{"compound": "orthorhombic Nb12RuAl3", "space_group": "Pmmm", "method": "r2SCAN", "smallest niobium–niobium separation d_min [Å]": 2.47, "shortest Nb–Ru distance [Å]": 2.85, "shortest Nb–Al distance [Å]": 2.87}
{"compound": "orthorhombic PtBr2Cl2", "space_group": "Cmmm", "method": "r²SCAN+rVV10", "shortest Pt–Cl distance [Å]": 2.33, "shortest Pt–Br distance [Å]": 2.49}